According to optB88-vdW//r2SCAN+rVV10, the reaction [C2H5O]* + Ru(tmm)(CO)3 → [C2H5O]Ru(tmm)(CO)2* + CO (Ru(tmm)(CO)3 = tricarbonyl(trimethylenemethane)ruthenium) at a full inhibitor layer of ethanol (bound by EtOH → C2H5O* + ½ H2; 5.7 per nm²) on bare Ru(0001) surface (slab cell with a surface area of 1.57 nm²) (remark: not checked against measurements; from a constrained structure, not a true saddle) has an apparent activation energy relative to the separated reactants of 3.25 eV and a ΔE‡ (from the adsorbed state) of 3.82 eV. At the RPBE//r2SCAN+rVV10 level, the reaction nPrCOOH → C4H7O2* + H* (by C-H scission; nPrCOOH = butanoic acid) on bare W(110) surface (slab cell with a surface area of 1.13 nm²) (remark: r2SCAN+rVV10 missed its lab check on barriers) shows an apparent activation energy relative to the separated reactants of 0.10 eV. According to optB88-vdW//r2SCAN+rVV10, the reaction Mo(CO)6 → Mo(CO)5* + CO at a full inhibitor layer of benzotriazole (bound by benzotriazole + NH2* → C6H4N3* + NH3; 3.4 per nm²) on a-Si3N4 surface bearing 4.3 NH2 groups and 4.3 NH groups per nm² (slab cell with a surface area of 1.16 nm²) (remark: not checked against measurements; a higher saddle may lie on the way; from a constrained structure, not a true saddle; its edge-sharing tetrahedra may be unusually reactive; one patch of a glass that a learned potential made; the constraint may raise the top; the slab has a lower form) has an apparent activation energy relative to the separated reactants of 2.61 eV, a ΔE‡ (from the adsorbed state) of 3.42 eV and a transition-state energy difference between the inhibited and uninhibited surfaces (inhibited − uninhibited, each at its best site) of 2.18 eV. At the r2SCAN+rVV10 level, the reaction O-H* + HfCp(NMe2)3 → O-Hf(C5H5)(NMe2)2* + HNMe2 (HfCp(NMe2)3 = (cyclopentadienyl)tris(dimethylamido)hafnium) at a full inhibitor layer of acetic acid (bound by AcOH + OH* → C2H3O2* + H2O; 3.4 per nm²) on amorphous SiO2 with 4.1 OH per nm² (1.45 nm² cell) (remark: not checked against measurements; an unconfirmed saddle; one patch of a glass that a learned potential made; the slab has a lower form) shows an apparent activation energy relative to the separated reactants of -0.26 eV, a ΔE‡ (from the adsorbed state) of 0.53 eV and a transition-state energy difference between the inhibited and uninhibited surfaces (inhibited − uninhibited, each at its best site) of 1.34 eV. At the r2SCAN+rVV10 level, the reaction [C4H9S]* + HfCpCl3 → Cl* + [C4H9S]Hf(C5H5)Cl2 (HfCpCl3 = trichloro(cyclopentadienyl)hafnium) at a full inhibitor layer of butanethiol (bound by BuSH → C4H9S* + ½ H2; 6.1 per nm²), less one molecule per cell, on bare Cu(111) (1.48 nm² cell) (remark: not checked against measurements; from a constrained structure, not a true saddle; the top may be a constrained point on the way into the layer) shows an apparent activation energy relative to the separated reactants of 1.22 eV and a ΔE‡ (from the adsorbed state) of 1.80 eV. At the rev-vdW-DF2//r2SCAN+rVV10 level, the reaction O-[C4H12NSi]* + Ru(EtCp)2 → O-Ru(EtCp)* + [C4H12NSi]EtCp (Ru(EtCp)2 = bis(ethylcyclopentadienyl)ruthenium) at a full inhibitor layer of bis(dimethylamino)dimethylsilane (bound by SiMe2(NMe2)2 + H* → SiC4H12N* + C2H7N; 3.1 per nm²) on a-Ta2O5 (4.7 OH/nm²) (slab cell with a surface area of 1.27 nm²) (remark: not checked against measurements; from a constrained structure, not a true saddle; one patch of a glass that a learned potential made; the slab has a lower form) shows an apparent activation energy relative to the separated reactants of 5.35 eV and a ΔE‡ (from the adsorbed state) of 5.89 eV. According to rev-vdW-DF2//r2SCAN+rVV10, the reaction MoCp2H2 → MoH2(C5H5)* + C5H5* (MoCp2H2 = bis(cyclopentadienyl)dihydridomolybdenum) at a full inhibitor layer of acetylacetone (enol) (bound by Hacac → C5H7O2* + ½ H2; 3.4 per nm²), less one molecule per cell, on clean (100) surface of TiN (slab cell with a surface area of 1.78 nm²) (remark: not checked against measurements; a structure isn't fully relaxed; from a constrained structure, not a true saddle; its electronic state is in doubt) has an apparent activation energy relative to the separated reactants of 3.49 eV, a ΔE‡ (from the adsorbed state) of 3.93 eV and a transition-state energy difference between the inhibited and uninhibited surfaces (inhibited − uninhibited, each at its best site) of 5.16 eV. At the optB88-vdW//r2SCAN+rVV10 level, the reaction O-H* + Hf(NMe2)4 → O-Hf(NMe2)3* + HNMe2 (Hf(NMe2)4 = tetrakis(dimethylamido)hafnium) at a full inhibitor layer of chlorotrimethylsilane (bound by SiMe3Cl + H* → SiC3H9* + HCl; 2.5 per nm²), less one molecule per cell, on a-HfO2 (6.7 OH/nm²) (slab cell with a surface area of 1.19 nm²) (remark: not checked against measurements; from a constrained structure, not a true saddle; one patch of a glass that a learned potential made) shows an apparent activation energy relative to the separated reactants of -1.10 eV and a transition-state energy difference between the inhibited and uninhibited surfaces (inhibited − uninhibited, each at its best site) of 0.91 eV.